Computed values

| Crystal | System | Theory | Remark | Classical activation energy for electron capture at charge +3, from the CC diagram [eV] |
|---|---|---|---|---|
| monoclinic hafnia | Br-on-O substitution (BrO), on the O site with 3 Hf neighbours at a mean 2.08 Å, net spin 0 μB at charge +3 and 1 μB at charge +2 | HSE06 | it has rearranged away from the named sites; a lower electronic state was found; one charge is never the lowest (negative U); from an extrapolated curve; such barriers missed their lab check, and real ones can be far lower | 0.25 |